First-principles data

DFT (PBEsol) gives trigonal AlCu<sub>2</sub>Ni<sub>3</sub> (P-3m1, #164) a volumetric mass density of 8.27 g/cm3, an energy relative to competing phases of 36 meV atom⁻¹ and a N(E<sub>F</sub>) of 0.76 per eV per atom.
r2SCAN meta-GGA gives NbTaCu₆Se₈ (F4̄3m, No. 216) a volumetric mass density of 5.88 g/cm3, an energy relative to competing phases of 0 meV atom⁻¹ and an E<sub>coh</sub> of 4.23 eV per atom.
r2SCAN meta-GGA predicts that cubic Ru<sub>3</sub>Ge<sub>7</sub> (Im-3m, #229) has a volumetric mass density of 8.25 g/cm3, an energy relative to competing phases of 88 meV atom⁻¹, an E<sub>coh</sub> of 4.76 eV per atom and a N(E<sub>F</sub>) of 0.42 per eV per atom.
r2SCAN meta-GGA gives rhombohedral InAsTe<sub>3</sub> (R3m, #160) a volumetric mass density of 5.61 g/cm3, an energy relative to competing phases of 61 meV atom⁻¹ and an E<sub>coh</sub> of 2.58 eV per atom.
r2SCANh predicts that orthorhombic Mg<sub>16</sub>NS<sub>15</sub> (Fmm2, #42) has a volumetric mass density of 2.09 g/cm3 and an energy relative to competing phases of 100 meV atom⁻¹.
r2SCAN+rVV10 gives tetragonal La<sub>5</sub>KSe<sub>8</sub> (I-4, #82) a volumetric mass density of 5.97 g/cm3, an energy relative to competing phases of -10 meV atom⁻¹ and an E<sub>coh</sub> of 5.40 eV per atom.
r2SCAN meta-GGA gives cubic MnTi<sub>2</sub>Hf (F-43m, #216) a volumetric mass density of 7.67 g/cm3, an energy relative to competing phases of 71 meV atom⁻¹, an E<sub>coh</sub> of 4.75 eV per atom and a N(E<sub>F</sub>) of 0.72 per eV per atom.
r2SCAN meta-GGA predicts that Sc3Rh3SiP2 (P-62m) has a volumetric mass density of 6.47 g/cm3, an energy relative to competing phases of -69 meV atom⁻¹, an E<sub>coh</sub> of 5.82 eV per atom and a N(E<sub>F</sub>) of 0.54 per eV per atom.